| Compound | Space group | Case | Functional | Remark | Result | experimental value |
|---|---|---|---|---|---|---|
| W2MnB2 | P4/mbm, no. 127 | - | r²SCAN | - | net magnetic moment μ 0.00 μB/atom | - |
| Zn3In2Te6 | C2, no. 5 | - | r2SCAN+rVV10 | - | calculated density 5.71 g cm⁻³; formation energy with respect to competing phases 14 meV per atom; crystal binding energy relative to isolated atoms 2.79 eV per atom | - |
| (111)-oriented Cu3Au-type Pt3In surface | - | - | the study of adsorption in the RPA (on RPBE's orbitals and structures) | - | RPA energy of CO bound to a single surface atom minus that at its lowest-energy other site 0.05 eV | - |
| Sr2Bi2O5 | P21/m, no. 11 | - | HSE | - | calculated direct gap Eg^dir 3.34 eV; calculated E_gap with SO coupling 3.23 eV; calculated density 6.47 g cm⁻³; formation energy with respect to competing phases -29 meV per atom | Sr2Bi2O5 (phase not stated): density = 6.628 g/cm³ (from XRD lattice parameters) |
| (100)-oriented TbCoC2 surface | Amm2, no. 38 | without spin polarization | r²SCAN | - | surface formation energy 1.96 J/m² | - |
| (001)-oriented Zr3P surface | P42/n, no. 86 | - | r²SCAN | - | workfunction 3.75 eV | - |
| (105)-oriented Ag3InGa2Se6 surface | I-4, no. 82 | - | r²SCAN | - | surface formation energy 0.38 J/m² | - |
| (0001)-oriented Al8BC5 surface | R-3m, no. 166 | sites: 1 | RPA, on RPBE's structures | - | F adsorption energy (RPA) -0.27 eV | - |
| ScGa2 | P6/mmm, no. 191 | - | r²SCAN | - | net magnetic moment μ 0.00 μB/atom | - |
| KRh4As12 | Im-3, no. 204 | - | r2SCAN+rVV10 | - | formation energy -0.53 eV per atom | - |
| CaSiO3-walstromite | - | - | r²SCAN | - | hydrogenic donor ionization energy ED 146.2 meV; orbit radius of a donor electron in the hydrogenic model 6.1 Å; static dielectric constant for point-charge screening 8.6 | - |
| Co2As2O5 | Pccn, no. 56 | - | r2SCAN+U | - | formation energy -1.18 eV per atom | - |
| CdIn2SnN4 | I-42m | - | r²SCAN | - | K0 136 GPa | - |
| K3Ta2O7 | I4/mmm, no. 139 | - | r²SCAN | the magnetic order is undecided | net magnetic moment μ 0.08 μB/atom | - |
| Sc2Mg2Co | I4/mmm, no. 139 | - | r²SCAN | - | K0 59 GPa | - |
| KAlTe2 | C2/c | - | r2SCAN+rVV10 | - | V/N 35.1 Å³/atom | - |